We ran HISS on an interstitial O defect in the near-interface region of an amorphous Al2O3/bixbyite In2O3(001) stack (2.7 Å into the amorphous Al2O3 from interface 2, bonded to 1 Al + 1 In + 1 O at charge +2, bonded to 3 Al at charge -2) (remark: one site in one model; shallow levels aren't counted; the defect moves or rebonds away from this site; its depth differs with its charge) and found that its most stable charge state for E_F at the bixbyite In2O3 VBM is 2 e and its lowest-energy charge state when the Fermi level lies at the conduction band edge of bixbyite In2O3 is -2 e.